Calculated properties

Task: estimate the PBEsol on HSE06 geometries result for a vanadium dopant on a Si site in 4H-silicon carbide (4H polytype, charge -1, spin 1, on the quasi-cubic site of Si, about C3v symmetry, nucleus: Si with 4 C at 1.85 to 1.91 Å, 3.14 Å from the atom with the most spin, mean of 3 alike) (remark: the isotropic part lacks core polarization).
Answer: Si-29 contact hyperfine constant -19.3 MHz and axial component b of the ²⁹Si hyperfine tensor (A∥ = a + 2b) -0.83 MHz

Q: What does HSE give for a substitutional S impurity next to a substitutional Ga impurity in diamond cubic silicon (Fd$\bar{3}$m) (charge 0, spin 1/2, about C3v symmetry, nucleus: Si with 4 Si at 2.35 to 2.36 Å, 3.86 Å from the atom with the most spin, mean of 3 alike) (remark: probably depends on the cell's size; the isotropic part lacks core polarization)?
A: The Si-29 contact hyperfine constant is -10.8 MHz and the axial component b of the ²⁹Si hyperfine tensor (A∥ = a + 2b) is -0.63 MHz.